Simulation summary

When a single Pt adatom at a close-packed step of W(110) is calculated with r²SCAN+rVV10 (remark: this method missed its lab check on barriers; a lower route may have been missed; the slab's magnetism may be an artefact), the barrier for adatom descent by rolling over the step edge, from the upper-edge site is 0.636 eV. When a single Al adatom at a B-type step on Al(111) with 50% Co in the edge row, at every other site is calculated with RPBE (remark: the same calculation in r2SCAN+rVV10 missed its lab check on barriers; the adatom is metastable, as it's lower once it enters or rearranges the surface; the clean slab's structure differs between functionals; the added element's arrangement is assumed), the barrier for adatom descent by rolling over the step edge, from the upper-edge site is 0.011 eV and the exchange barrier for interlayer transport down the step, measured from the upper-edge site is 0.027 eV.